DFT results

At the AM05 level, Rb₃CrBr₆ (I4/mmm, tetragonal) (at 4 GPa) shows a largest spin moment on one atom of 2.772 μB.

According to PBE, NiAs-type scandium monotelluride (+2% biaxial strain in the (0001) plane) (remark: doubtful) has a mean Fermi velocity of 3.384 10⁵ m/s.

According to PBE, Au10CdSn (C2) (+1.5% biaxial strain in the (001) plane) has a density of states within about 0.4 eV of the Fermi level of 0.289 states/eV per atom, an energy relative to the unstrained cell of 3.162 meV/atom and a mean in-plane stress, positive in tension of 1.970 GPa.

At the optB88-vdW level, AuCu3-type YIn₃ (Pm-3m, cubic) shows a Poisson's ratio (Hill average) of 0.310, a longitudinal speed of sound in a polycrystal of 3.483 km/s, a transverse speed of sound in a polycrystal of 1.827 km/s and an elastic Debye temperature of 208.0 K.

According to revTPSS, SrZrN₂ (R-3m, rhombohedral) has a volume of 15 Å³/atom.

According to PBE, PtPd₅Si₃ (Amm2, orthorhombic) (+0.75% uniaxial strain along [001]) has a lattice constant a of 3.566 Å, a lattice constant b of 11.17 Å, a lattice constant c of 6.576 Å, a density of 10.29 g/cm³, a mean distance to the nearest neighbour of 2.472 Å and a shortest distance from Pt to its first shell of neighbours of 2.407 Å.

At the PET-MAD-S 1.6 (machine-learned potential) level, Li2Pb (Fm-3m) shows an elastic constant C11 of 16.54 GPa, an elastic constant C12 of 22.43 GPa and an elastic constant C44 of -11.47 GPa.

At the PBEsol level, Sc₂TaNbO₈ (P2, monoclinic) (-1.2% uniaxial strain along [100]) (remark: doubtful) shows a hole mass (harmonic mean over directions) of 1.984 m_e.

At the PBE level, MgZn2O3 (Cm) (+1% uniaxial strain along [010]) shows a volume of 12 Å³/atom.

According to r2SCAN, Ga₂AlNAs₂ (Cm, monoclinic) has a formation energy of -0.5 eV/atom.

According to EAM (force field), WMo (Cmmm) (+0.8% biaxial strain in the (100) plane) has a lowest optical phonon at the zone centre (negative if imaginary) of 147.8 cm⁻¹.

According to SevenNet-0 (machine-learned potential), a sheet of PtSSe (remark: without LO-TO splitting) has a highest zone-center phonon frequency of 267 cm-1.

At the SevenNet-l3i5 (machine-learned potential) level, PbPtBr₆ (R-3m, rhombohedral) (remark: doubtful: it relaxed to a cell whose proportions differ from the given one's by over 8%; without LO-TO splitting) shows a highest zone-center phonon frequency of 207 cm-1.

According to r2SCAN, C15 ScCo₂ has a calculated band gap of 0.0 eV. When ScCo2 (Fd-3m) is measured, the band gap is 0 eV (MgCu2 type, a metal, no gap).

At the PBE level, Ta₈C₅ (R-3m, rhombohedral) shows a formation energy of -0.6 eV/atom.

At the r2SCAN level, B1 potassium fluoride shows a density of 2.568 g/cm³, a mean distance to the nearest neighbour of 2.658 Å, a lattice constant a of 5.316 Å and a mean distance from the F site to its 6 nearest neighbours of 2.658 Å. When KF (Fm-3m) is measured, the density is 2.48 g/cm³ (carobbiite) and a = 5.34 Å (298 K, x-ray diffraction).